When Al2NP (Pmc21) is calculated with PBE+D4, the m$_e$* is 0.25 mₑ.